Computed values

ωB97X-D3(BJ) predicts that the gas-phase ligand exchange Al(C2H5)Cl2 + Zn(C2H5)2 → Al(C2H5)2Cl + Zn(C2H5)Cl has an Al–Cl interatomic distance for the bond that reacts in the first reactant of 2.09 Å, a Mayer bond order in reactant 1 of the Al–Cl bond involved in the reaction of 1.20, a q(Al) (Hirshfeld, reactant 1) of 0.55 e, a bond distance d(Zn–C) (reactant 2, reacting bond) of 1.96 Å, a Mayer bond order of the reacting Zn-C bond in the second reactant of 0.97 and a net atomic charge of Zn in the second reactant from Hirshfeld analysis of 0.48 e.
ωB97X-D3(BJ) gives the exit-channel complex of the gas-phase ReCl5 + Al(CH3)3 → Re(CH3)Cl4 + Al(CH3)2Cl ligand exchange (triplet) a d(Al–Cl) for the bond formed by the reaction of 2.28 Å and a Mayer bond order for the aluminum–chlorine bond established in the course of the reaction of 0.65.